formula	case	method	remark	result
gas-phase reaction SiH3F → SiH2 + HF	-	ωB97M(2)//PBE0-D3(BJ)	-	ΔH_rxn at 298 K 350.3 kJ mol⁻¹
gas-phase reaction Al(CH2CHCH2)I2 → AlI2 + CH2CHCH2	-	ωB97M-V//PBE0-D3(BJ)	not checked against measurements	Δ_rH(298 K) 271.0 kJ mol⁻¹
gas-phase reaction Ti(OEt)4 → Ti(OH)(OEt)3 + C2H4	-	r2SCAN-D4//PBE0-D3(BJ)	not checked against measurements	ΔH_rxn at 298 K 69.0 kJ mol⁻¹
gas-phase ligand exchange Cu(Me-amd) + SiH3N(CH3)2 → Cu(N(CH3)2) + SiH3N(C(CH3)(NCH3))(CH3)	Me-amd: N,N'-dimethylacetamidinate	ωB97M-V//ωB97X-D3(BJ)	not checked against measurements	Δ_rH(298 K) 73.2 kJ mol⁻¹; reaction Gibbs free energy (T = 100 °C, p = 1 bar) 76.1 kJ mol⁻¹; reaction Gibbs free energy (T = 200 °C, p = 1 bar) 77.0 kJ mol⁻¹; reaction Gibbs free energy (T = 300 °C, p = 1 bar) 77.9 kJ mol⁻¹; reaction Gibbs free energy (T = 400 °C, p = 1 bar) 78.8 kJ mol⁻¹
the gas-phase reaction RuOF2 → RuOF + F	-	optB88-vdW//PBE0-D3(BJ)	not checked against measurements; a ground state's spin is unsure	Δ_rH(298 K) 456.4 kJ mol⁻¹
gas-phase reaction InMe2(NEtMe) → InMe2(NHMe) + C2H4	-	CCSD(T)//PBE0-D3(BJ)	not checked against measurements	ΔH_rxn at 298 K 76.9 kJ mol⁻¹
gas-phase reaction MoOF4 → MoF4 + O	-	ωB97M-V//PBE0-D3(BJ)	not checked against measurements; unsure, as CCSD(T) disagrees	Δ_rH(298 K) 547.1 kJ mol⁻¹
gas-phase reaction cyclo[CH(CH2CH3)CH2CH2CH2CH2] → cyclo[CH2CH2CH2CH2CH] + C2H5	-	CCSD(T)//PBE0-D3(BJ)	-	Δ_rH(298 K) 354.3 kJ mol⁻¹